amorphous HfO₂ bearing 6.7 fluorine atoms per square nanometer, surface Hf atom (bonded to 7 O, and to F of the adsorbate; 3.8 Å below the adsorbate-free surface's top heavy atom) beside intact adsorbed F2, coverage 0.84 × 10¹⁴ cm⁻²; r2SCAN ΔSCF on r2SCAN+rVV10 geometries (remark: its lab check passed, but had no case like this; one small patch, and a learned potential made the glass; the surface is metastable, as it has a lower form; partly dissociated, with a bond stretched by over 18%; its calibration, in a metal, may not carry over; at best metastable, as a reacted form is lower; less sure for a transition metal in a compound); Hf 4f7/2 binding energy (referenced to the vacuum level of the adsorbate-free surface, calibrated to one measured line): 22.48 eV